| Compound | Space group | System | Functional | Remark | Result |
|---|---|---|---|---|---|
| La3TiAlS7 | P63, #173 | Si_Al, substitution level 1/4 | WC | - | density of states within about 0.4 eV of the Fermi level 0.316 states/eV per atom; spin polarisation near the Fermi level 20.71 %; net spin moment of the cell 6.455 μB; largest spin moment on one atom 1.398 μB |
| Ca3TaNb3N8 | R-3m, #166 | P_N (3-fold site), with 6.25% phosphorus | GGA-PBEsol | - | density of states within about 0.4 eV of the Fermi level 0.258 states/eV per atom |
| Ni3Zn | I4/mmm, #139 | V_Ni^0 (site 3 of 3), calculated in a cell of 32 atoms | GGA-PBEsol | - | density of states within about 0.4 eV of the Fermi level 1.189 states/eV per atom; spin polarisation near the Fermi level -30.54 %; net spin moment of the cell 7.096 μB; largest spin moment on one atom 0.441 μB |
| D03 triiron aluminide | - | Cu_Al, substitution level 1/8 | r2SCAN meta-GGA | - | density of states within about 0.4 eV of the Fermi level 0.739 states/eV per atom; spin polarisation near the Fermi level -55.23 %; net spin moment of the cell 60.92 μB; largest spin moment on one atom 2.797 μB |
| TiTa2Nb3C3 | R3, #146 | N_i^0, calculated in a cell of 36 atoms | DFT-LDA | - | density of states within about 0.4 eV of the Fermi level 0.468 states/eV per atom |
| YbCr2Si2 | I4/mmm, #139 | Ca_Yb, substitution level 1/5 | optB86b-vdW | 4f moments left out | density of states within about 0.4 eV of the Fermi level 0.855 states/eV per atom; spin polarisation near the Fermi level 12.13 %; net spin moment of the cell 1.701 μB; largest spin moment on one atom 0.184 μB |
| Mn4AlC2As | P-6m2, #187 | Si_C, substitution level 1/8 | DFT-LDA | - | density of states within about 0.4 eV of the Fermi level 0.596 states/eV per atom; spin polarisation near the Fermi level -14.63 %; net spin moment of the cell 25.18 μB; largest spin moment on one atom 2.198 μB |
| Sr2CaPt6PdB2 | C2/m, #12 | Al_Pt, substitution level 1/18 | HSEsol | - | density of states within about 0.4 eV of the Fermi level 0.253 states/eV per atom |
| TaSnPt2Se8 | Pm, #6 | - | DFT-LDA | - | density of states within about 0.4 eV of the Fermi level 0.269 states/eV per atom |
| CaLa5 | P4/mmm, #123 | Zr_Ca, substitution level 1/4 | GGA-PBEsol | - | density of states within about 0.4 eV of the Fermi level 1.503 states/eV per atom |
| Hf3TaSe8 | P-3m1, #164 | - | DFT-LDA | - | density of states within about 0.4 eV of the Fermi level 0.266 states/eV per atom |
| ScCo6Ge4Si2 | P6/mmm | - | HSE06 hybrid DFT | - | density of states within about 0.4 eV of the Fermi level 0.254 states/eV per atom |